DFT results

At the r2SCAN level, Sc<sub>6</sub>Pt<sub>5</sub> (space group Immm) shows a mean Bader effective charge Q<sub>B</sub> of Sc of 1.63 e and a mean Bader effective charge Q<sub>B</sub> of Pt of -1.96 e.
According to r²SCAN+rVV10, PbGa<sub>2</sub>ZrCl<sub>8</sub> (space group P2/m) has a mean Bader effective charge Q<sub>B</sub> of Pb of 1.36 e, a mean Bader effective charge Q<sub>B</sub> of Ga of 0.78 e, a mean Bader effective charge Q<sub>B</sub> of Zr of 2.43 e and a mean Bader effective charge Q<sub>B</sub> of Cl of -0.67 e.
At the r²SCAN+U level, Ba<sub>3</sub>Fe<sub>2</sub>ScO<sub>8</sub> (space group P2/c) shows a mean Bader effective charge Q<sub>B</sub> of Ba of 1.59 e, a mean Bader effective charge Q<sub>B</sub> of Fe of 1.76 e, a mean Bader effective charge Q<sub>B</sub> of Sc of 2.09 e and a mean Bader effective charge Q<sub>B</sub> of O of -1.29 e.
According to r2SCAN, MnAl2 (space group C2/c) has a mean Bader effective charge Q<sub>B</sub> of Mn of -0.89 e and a mean Bader effective charge Q<sub>B</sub> of Al of 0.45 e.
According to r2SCAN, SrBi<sub>2</sub>TiO<sub>6</sub> (space group R3) has a mean Bader effective charge Q<sub>B</sub> of Sr of 1.60 e, a mean Bader effective charge Q<sub>B</sub> of Bi of 1.90 e, a mean Bader effective charge Q<sub>B</sub> of Ti of 2.30 e and a mean Bader effective charge Q<sub>B</sub> of O of -1.28 e.
According to r2SCAN, La<sub>3</sub>Zn<sub>2</sub>Ga<sub>3</sub> (space group Cmcm) has a mean Bader effective charge Q<sub>B</sub> of La of 1.31 e, a mean Bader effective charge Q<sub>B</sub> of Zn of -0.52 e and a mean Bader effective charge Q<sub>B</sub> of Ga of -0.96 e.
At the r2SCAN level, parkerite-type Pd<sub>3</sub>Bi<sub>2</sub>Se<sub>2</sub> shows a mean Bader effective charge Q<sub>B</sub> of Pd of -0.17 e, a mean Bader effective charge Q<sub>B</sub> of Bi of 0.63 e and a mean Bader effective charge Q<sub>B</sub> of Se of -0.37 e.
At the r2SCAN level, CaScPd2Ga2 (space group P-3m1) shows a mean Bader effective charge Q<sub>B</sub> of Ca of 1.43 e, a mean Bader effective charge Q<sub>B</sub> of Sc of 1.60 e, a mean Bader effective charge Q<sub>B</sub> of Pd of -1.27 e and a mean Bader effective charge Q<sub>B</sub> of Ga of -0.24 e.
At the r2SCAN level, mawsonite Cu<sub>6</sub>Fe<sub>2</sub>SnS<sub>8</sub> shows a mean Bader effective charge Q<sub>B</sub> of Cu of 0.56 e, a mean Bader effective charge Q<sub>B</sub> of Fe of 0.99 e, a mean Bader effective charge Q<sub>B</sub> of Sn of 1.54 e and a mean Bader effective charge Q<sub>B</sub> of S of -0.86 e.
At the r²SCAN+U+rVV10 level, KMnSnCl<sub>5</sub> (space group C2/c) shows a mean Bader effective charge Q<sub>B</sub> of K of 0.88 e, a mean Bader effective charge Q<sub>B</sub> of Mn of 1.41 e, a mean Bader effective charge Q<sub>B</sub> of Sn of 1.36 e and a mean Bader effective charge Q<sub>B</sub> of Cl of -0.73 e.
At the r2SCAN level, Cr<sub>9</sub>Ru<sub>4</sub> (space group R-3m) shows a mean Bader effective charge Q<sub>B</sub> of Cr of 0.32 e and a mean Bader effective charge Q<sub>B</sub> of Ru of -0.71 e.
At the r²SCAN+rVV10 level, C<sub>8</sub>H<sub>14</sub>N<sub>4</sub>O<sub>6</sub>P<sub>2</sub> (space group P-1) shows a mean Bader effective charge Q<sub>B</sub> of C of -0.01 e, a mean Bader effective charge Q<sub>B</sub> of H of 0.33 e, a mean Bader effective charge Q<sub>B</sub> of P of 3.65 e, a mean Bader effective charge Q<sub>B</sub> of O of -1.51 e and a mean Bader effective charge Q<sub>B</sub> of N of -0.69 e.
According to r2SCAN, AgP<sub>4</sub>N<sub>7</sub> (space group Pmn2<sub>1</sub>) has a mean Bader effective charge Q<sub>B</sub> of Ag of 0.70 e, a mean Bader effective charge Q<sub>B</sub> of P of 3.63 e and a mean Bader effective charge Q<sub>B</sub> of N of -2.18 e.
At the r2SCAN level, Cr<sub>2</sub>Ni<sub>13</sub> (space group P-1) shows a mean Bader effective charge Q<sub>B</sub> of Cr of 0.84 e and a mean Bader effective charge Q<sub>B</sub> of Ni of -0.13 e.
According to r2SCAN, 3R β-copper(I) thiocyanate (space group R3m) has a mean Bader effective charge Q<sub>B</sub> of Cu of 0.66 e, a mean Bader effective charge Q<sub>B</sub> of C of 0.61 e, a mean Bader effective charge Q<sub>B</sub> of N of -1.36 e and a mean Bader effective charge Q<sub>B</sub> of S of 0.08 e.
According to r2SCAN, AuCrS4 (space group P2/m) has a mean Bader effective charge Q<sub>B</sub> of Au of 0.44 e, a mean Bader effective charge Q<sub>B</sub> of Cr of 1.38 e and a mean Bader effective charge Q<sub>B</sub> of S of -0.46 e.